Calculated properties

According to PBEsol ΔSCF on HSE06 geometries, the mean line of the regular O atoms inside the amorphous SiO2 in a stack of SiO₂/4H-SiC stack with (0001) and (000-1) interfaces (model 4) (remark: one small model of the interface) has a core-level O 1s binding energy (from the valence band maximum of 4H-SiC, calibrated to one measured line) of 531.63 eV. At the PBEsol ΔSCF on r²SCAN+rVV10 geometries level, an O atom (in C5HF6O2; bonded to C, and to Hf of the surface) of reacted hexafluoroacetylacetone (enol) (split into C5HF6O2 (on Hf) and H (on O)) on a-HfO₂ functionalized with OH at 6.7 groups/nm² (surface concentration Γ = 0.84 nm⁻²) (remark: its lab check passed, but had no case like this; one small patch, and a learned potential made the glass; other products may be lower) shows a core-level O 1s binding energy (from the vacuum level of the adsorbate-free surface, calibrated to one measured line) of 536.40 eV and a core-level O 1s binding-energy shift (relative to the substrate's own line) of 1.89 eV. At the PBEsol ΔSCF on r²SCAN+rVV10 geometries level, a surface O atom (bonded to Al, and to Si of the adsorbate; 2.1 Å above the adsorbate-free surface's top heavy atom) beside reacted SiI4 (split into I3Si (on Al and O) and I (on Al)) on bare α-Al2O3(0001) (coverage 0.73 per nm²) (remark: its lab check passed, but had no case like this; other products may be lower) shows a core-level O 1s binding energy (from the vacuum level of the adsorbate-free surface, calibrated to one measured line) of 536.48 eV and a core-level O 1s binding-energy shift (relative to the substrate's own line) of 1.02 eV. According to RPBE ΔSCF on r²SCAN+rVV10 geometries, an O atom (bonded to H and C, and to Ir of the surface; donating an H bond to O) of intact adsorbed hexafluoroacetylacetone (enol) on Ir(111) (clean surface) (surface concentration Γ = 0.98 nm⁻²) (remark: its lab check passed, but had no case like this) has a core-level O 1s binding energy (from the Fermi level, calibrated to one measured line) of 532.17 eV.